| Compound | Case | Theory | Remark | Result |
|---|---|---|---|---|
| the reaction SiH4* → SiH3* + H* on Si-terminated C54-TiSi2(111) precovered with 7.3 Cl per nm² | 1.36 nm² cell | harmonic transition-state theory on rev-vdW-DF2 | this method missed its lab check on clean surfaces' barriers; the surface itself rearranges; the layer rearranges into a lower form than its reference; the layer has a lower arrangement that the search missed; counts from the reactant's rearranged layer; the top may be too high, as its layer is in a higher form than the reactant's; may include a further rebuilding of the surface | 200 °C forward rate constant, log10(k/s⁻¹) 5.3; 300 °C forward rate constant, log10(k/s⁻¹) 6.2; 400 °C forward rate constant, log10(k/s⁻¹) 6.9 |
| splitting of surface-bound NH into adsorbed hydrogen and nitrogen atoms on Co(0001) | - | harmonic transition-state theory on rev-vdW-DF2 | this method missed its lab check on barriers | 200 °C forward rate constant, log10(k/s⁻¹) 2.1; 300 °C forward rate constant, log10(k/s⁻¹) 4.1; 400 °C forward rate constant, log10(k/s⁻¹) 5.5; log₁₀(k_−1/s⁻¹), reverse step, per site with θ = 1 for each reacting adsorbate, T = 300 °C 3.8 |
| cyclo[CCH(O)CHCH2CHCH]_ad + O_ad → cyclo[CCH(O)CHCHCHCH]_ad + OH_ad on the (211) surface of Ir | - | harmonic transition-state theory on rev-vdW-DF2 | this method missed its lab check on barriers | log10(k_f/s⁻¹) at 200 °C, per site at unit coverages 0.4; log10(k_f/s⁻¹) at 300 °C, per site at unit coverages 2.6; log10(k_f/s⁻¹) at 400 °C, per site at unit coverages 4.2; log₁₀(k_−1/s⁻¹), reverse step, per site with θ = 1 for each reacting adsorbate, T = 300 °C 0.9 |
| the reaction CH2CHO* + O* → CHCHO* + OH* on Mo(321) | - | harmonic transition-state theory on optB88-vdW//rev-vdW-DF2 | the same calculation in rev-vdW-DF2 missed its lab check on barriers | log10(k_f/s⁻¹) at 200 °C, per site at unit coverages -1.0; log10(k_f/s⁻¹) at 300 °C, per site at unit coverages 1.5; log10(k_f/s⁻¹) at 400 °C, per site at unit coverages 3.2; log₁₀(k_−1/s⁻¹), reverse step, per site with θ = 1 for each reacting adsorbate, T = 300 °C 3.6 |